Simulation summary

clean (110) facet of W, reaction MoCl5 → MoCl4* + Cl* at a full inhibitor layer of 1-hexyne (bound by BuCCH → C6H9* + ½ H2; 5.4 per nm²), 1.48 nm² slab cell, gas phase at 10 Pa by transition-state theory on r²SCAN+rVV10 (remark: not checked against measurements; an unconfirmed saddle; the adsorbed precursor is ionized, so this holds only at about one per cell; the product can fall back, so it assumes a further step that takes 1 s; the top may be a constrained point on the way into the layer; with estimated vibrations) → base-10 logarithm of the per-site net rate in s⁻¹ at 250 °C, assuming no competing reactions -13.2, base-10 logarithm of the per-site net rate in s⁻¹ at 400 °C, assuming no competing reactions -13.4, base-10 logarithm of the per-site net rate in s⁻¹ at 550 °C, assuming no competing reactions -13.5
elementary step MoI3* + * → MoI2* + I* on Mo3Si(110) with Si termination by optB88-vdW//rev-vdW-DF2 (remark: the same calculation in rev-vdW-DF2 missed its lab check) → forward barrier Ea,fwd, referenced to the adsorbed reactant 0.23 eV
restructured clean m-HfO2(001) after adsorption of 2.8 HBr molecules per nm², 1.05 nm^2 surface supercell by r²SCAN+rVV10 → E_VBM − E_vac for the upper half of the slab -7.42 eV, local LUMO energy in the slab's upper half (vacuum level as zero) -3.34 eV
gas-phase decomposition of the Mo(CO)2(NO)⁻ anion to NO⁻ and neutral Mo(CO)2 by ωB97M-V//ωB97X-D3(BJ) (remark: not checked against measurements; unsure, as CCSD(T) disagrees; the double hybrid and the other functionals disagree; a ground state's spin is unsure) → dissociation energy (T = 0 K) 3.91 eV